Calculated properties

orthorhombic Si$_3$GeSn$_2$ [Imm2, no. 44], uniaxial [001] strain of +1.6% by r²SCAN (remark: doubtful: the average over energy may be far from the value at the Fermi level itself, and can even change the other way) => density of electronic states g(E) within roughly 0.2 eV on either side of the Fermi level 0.040 states/eV per atom
α-LiAlO2 [R-3m], +2% biaxial strain in the (0001) plane by r²SCAN+D4 => E(ε) − E(0) 9.692 meV/atom, ⟨σ$_∥$⟩ (tension positive) 9.924 GPa
rhombohedral Al$_3$Ga$_2$As$_5$ [R3m, no. 160] by optB88-vdW => lowest q = 0 optical phonon frequency ν$_{opt}$ (minus sign if imaginary) 48.74 cm-1
monoclinic GeSi$_3$ [Cm, no. 8], uniaxial [100] strain of +1.5%, laterally clamped by LDA => directionally averaged hole effective mass (harmonic mean) 0.174 m_0
monoclinic Cd$_6$Se$_3$TeS$_2$ [P2, no. 3] by PET-OMat-S (machine-learned potential) => shear modulus (VRH average) 19.32 GPa, isotropic Young's modulus in the Voigt–Reuss–Hill (VRH) scheme 51.16 GPa, ν$_{VRH}$ 0.324, longitudinal sound speed in the polycrystalline material 3.572 km/s, polycrystalline transverse sound velocity 1.823 km/s, Debye temperature from elastic constants 204.6 K
NaCl-type ScAs by LDA => bulk elastic modulus 100 GPa
monoclinic Nb$_2$Ta$_3$C$_5$ [Cm, no. 8], uniaxial [001] strain of +1% by GGA-PBEsol => V/N 11.4 Å³ per atom
CrTe2 [Pa-3] by GGA-PBEsol (remark: doubtful: it includes the strain energy of another functional's geometry) => ΔE vs. 1T structure 36.31 meV/atom